DFT results

At the HSE06 level, tetragonal AgRbH₃ (I4/mmm) shows a Debye temperature ΘD from the average sound velocity of 201.3 K.

At the PBEsol level, rhombohedral Bi₂SrLi₄ (R3̄m) shows a Debye temperature ΘD from the average sound velocity of 240.6 K.